First-principles data

2H-MoS2 (P63/mmc), Pt on Mo's site / DD-RSH-CAM / distance from the Pt atom to its nearest neighbour, S (charge +1): 2.30 Å / displacement of the Pt atom from the lattice site (charge +1): 0.53 Å / distance from the Pt atom to its nearest neighbour, S (charge 0): 2.31 Å / displacement of the Pt atom from the lattice site (charge 0): 0.57 Å / distance from the Pt atom to its nearest neighbour, S (charge -1): 2.30 Å / displacement of the Pt atom from the lattice site (charge -1): 0.61 Å